{"formula": "In₆SbAs₅", "sg": "P3m1", "case": "-2% [0001] uniaxial strain", "xc": "r²SCAN", "strain-induced change in total energy [meV per atom]": 3.387, "uniaxial stress (tension positive) [GPa]": -1.806}
{"formula": "MgCd₂Zn₂O₅", "sg": "C2/m", "case": "-0.75% [100] uniaxial strain", "xc": "PBE", "strain-induced change in total energy [meV per atom]": 0.325, "uniaxial stress (tension positive) [GPa]": -1.089}
{"formula": "HfW₂MoN₄", "sg": "P3m1", "case": "[11̄00], [112̄0] shear strain component = +1.5%", "xc": "PET-MAD-S 1.6 (machine-learned potential)", "strain-induced change in total energy [meV per atom]": 0.922, "stress in shear [GPa]": 2.028}
{"formula": "2H-silicon carbide", "sg": "P6₃mc", "case": "biaxially strained by -1.5% in the (0001) plane", "xc": "non-SCC DFTB (tight binding)", "strain-induced change in total energy [meV per atom]": 8.716, "average in-plane stress (tensile positive) [GPa]": -9.271}
{"formula": "trigonal Te", "sg": "P3121", "case": "+2% uniaxial strain along [1-100]", "xc": "PBE+D3", "strain-induced change in total energy [meV per atom]": 1.669, "uniaxial stress (tension positive) [GPa]": 0.675}
{"formula": "cubic BaCl2", "sg": "Fm-3m", "case": "+1.5% uniaxial strain along [001]", "xc": "PET-MAD-S 1.6 (machine-learned potential)", "strain-induced change in total energy [meV per atom]": 1.001, "uniaxial stress (tension positive) [GPa]": 0.635}
{"formula": "InGa₂AlSb₄", "sg": "Pmm2", "case": "biaxially strained by -0.8% in the (001) plane", "xc": "LDA", "strain-induced change in total energy [meV per atom]": 0.969, "average in-plane stress (tensile positive) [GPa]": -0.662}
{"formula": "ScInAl2As4", "sg": "P3m1", "case": "-1.5% biaxial strain in the (0001) plane", "xc": "PET-OMAD-S (machine-learned potential)", "strain-induced change in total energy [meV per atom]": 3.759, "average in-plane stress (tensile positive) [GPa]": -1.622}
{"formula": "SnSi₄C", "sg": "P3m1", "case": "biaxially strained by -1.6% in the (0001) plane", "xc": "MACE-MPA-0 (machine-learned potential)", "remark": "doubtful: it relaxed to a cell whose proportions differ from the given one's by over 8%", "strain-induced change in total energy [meV per atom]": 0.603, "average in-plane stress (tensile positive) [GPa]": -0.170}
{"formula": "K2NiF4-type barium orthoplumbate", "case": "[001], [110] shear strain component = +5.4%", "xc": "PBE", "strain-induced change in total energy [meV per atom]": 6.371, "stress in shear [GPa]": 2.065}
{"formula": "MoO₃ (molybdenum(VI) oxide)", "case": "two-dimensional crystal, biaxial strain ε∥ = -2%", "xc": "PET-OMat-S (machine-learned potential)", "strain-induced change in total energy [meV per atom]": 7.159, "average in-plane stress (tensile positive) [N/m]": -3.379}
{"formula": "ordered Ge₀.₇Si₀.₃", "sg": "R3m", "case": "+1% biaxial (112̄0) strain at constant perpendicular cell length", "xc": "Tersoff (force field)", "strain-induced change in total energy [meV per atom]": 2.728, "average in-plane stress (tensile positive) [GPa]": 1.958}
{"formula": "PrMnCo", "sg": "Ima2", "case": "+2.4% biaxial (001) strain at constant perpendicular cell length", "xc": "MACE-MPA-0 (machine-learned potential)", "remark": "doubtful: it relaxed to a cell whose proportions differ from the given one's by over 8%", "strain-induced change in total energy [meV per atom]": 9.875, "average in-plane stress (tensile positive) [GPa]": 3.470}
{"formula": "Cs₂SnI₆ (cesium hexaiodostannate)", "sg": "Fm3̄m", "case": "biaxially strained by +0.5% in the (110) plane", "xc": "r2SCAN+D3(BJ)-ATM", "strain-induced change in total energy [meV per atom]": 0.170, "average in-plane stress (tensile positive) [GPa]": 0.125}
{"formula": "Li₃VO₄ (lithium orthovanadate)", "sg": "Pnma", "case": "+1.5% [001] uniaxial strain", "xc": "r²SCAN", "strain-induced change in total energy [meV per atom]": 0.449, "uniaxial stress (tension positive) [GPa]": 1.091}
{"formula": "MgZnO2", "sg": "P3m1", "case": "-1.5% uniaxial strain along [0001]", "xc": "PET-OMat-S (machine-learned potential)", "strain-induced change in total energy [meV per atom]": 0.963, "uniaxial stress (tension positive) [GPa]": -1.604}
{"formula": "ordered Ge₀.₅Si₀.₅O₂", "sg": "I4̄", "case": "biaxially strained by +0.75% in the (110) plane", "xc": "PET-OMat-S (machine-learned potential)", "strain-induced change in total energy [meV per atom]": 0.469, "average in-plane stress (tensile positive) [GPa]": 0.603}
{"formula": "Zn₂As₂O₇ (zinc pyroarsenate)", "sg": "C2/m", "case": "biaxially strained by -1.2% in the (010) plane", "xc": "MACE-MPA-0 (machine-learned potential)", "strain-induced change in total energy [meV per atom]": 1.670, "average in-plane stress (tensile positive) [GPa]": -1.766}
{"formula": "beta-tin(II) fluoride", "sg": "P2₁2₁2₁", "case": "-1% [100] uniaxial strain", "xc": "rev-vdW-DF2", "strain-induced change in total energy [meV per atom]": 0.239, "uniaxial stress (tension positive) [GPa]": -0.111}
{"formula": "α-quartz silicon dioxide", "sg": "P3₂21", "case": "-3% biaxial (0001) strain at constant perpendicular cell length", "xc": "PBE", "strain-induced change in total energy [meV per atom]": 7.572, "average in-plane stress (tensile positive) [GPa]": -2.759}
{"formula": "BaSrRu₂O₆", "sg": "Amm2", "case": "+1.5% biaxial (100) strain at constant perpendicular cell length", "xc": "MACE-MPA-0 (machine-learned potential)", "strain-induced change in total energy [meV per atom]": 5.692, "average in-plane stress (tensile positive) [GPa]": 4.493}
{"formula": "BaMg₁₄Ga", "sg": "Amm2", "case": "biaxially strained by +1% in the (010) plane", "xc": "PET-OMat-S (machine-learned potential)", "strain-induced change in total energy [meV per atom]": 0.854, "average in-plane stress (tensile positive) [GPa]": 0.551}
{"formula": "Ti₂CN", "sg": "P3m1", "case": "+1.2% [0001] uniaxial strain", "xc": "PET-OMat-S (machine-learned potential)", "strain-induced change in total energy [meV per atom]": 1.729, "uniaxial stress (tension positive) [GPa]": 4.753}
{"formula": "Bi4Si3O12", "sg": "I-43d", "case": "+1.6% uniaxial strain along [001]", "xc": "PBEsol", "strain-induced change in total energy [meV per atom]": 1.283, "uniaxial stress (tension positive) [GPa]": 2.052}
{"formula": "InBPAs", "sg": "P3m1", "case": "biaxially strained by +1.6% in the (101̄0) plane", "xc": "PET-OMAD-S (machine-learned potential)", "strain-induced change in total energy [meV per atom]": 5.163, "average in-plane stress (tensile positive) [GPa]": 2.733}
{"formula": "ordered InP₀.₈₇₅As₀.₁₂₅", "sg": "R3", "case": "-3.6% [0001] uniaxial strain", "xc": "PBE+D4", "strain-induced change in total energy [meV per atom]": 8.480, "uniaxial stress (tension positive) [GPa]": -3.123}
{"formula": "Co₆Cu", "sg": "R3̄m", "case": "+2% biaxial (0001) strain at constant perpendicular cell length", "xc": "CHGNet 0.3.0 (machine-learned potential)", "strain-induced change in total energy [meV per atom]": 7.616, "average in-plane stress (tensile positive) [GPa]": 5.805}
{"formula": "GaSb (gallium antimonide)", "case": "+1% [111] uniaxial strain", "xc": "PBE", "strain-induced change in total energy [meV per atom]": 0.653, "uniaxial stress (tension positive) [GPa]": 0.837}
{"formula": "ZrWC₂", "sg": "Pmm2", "case": "-3% [001] uniaxial strain, lateral dimensions fixed", "xc": "MACE-MPA-0 (machine-learned potential)", "strain-induced change in total energy [meV per atom]": 17.11, "uniaxial stress (tension positive) [GPa]": -16.40}
{"formula": "L12 Pt₃Ga", "case": "+4.5% [001] uniaxial strain", "xc": "MACE-MPA-0 (machine-learned potential)", "strain-induced change in total energy [meV per atom]": 11.35, "uniaxial stress (tension positive) [GPa]": 5.455}
{"formula": "In₂GaSe₃", "sg": "C2/m", "case": "-4.5% biaxial (001) strain at constant perpendicular cell length", "xc": "LDA", "strain-induced change in total energy [meV per atom]": 47.36, "average in-plane stress (tensile positive) [GPa]": -7.782}
{"formula": "ordered TiSe₁.₅S₀.₅", "case": "two-dimensional crystal, biaxial strain ε∥ = +3%", "xc": "r²SCAN", "strain-induced change in total energy [meV per atom]": 19.25, "average in-plane stress (tensile positive) [N/m]": 3.068}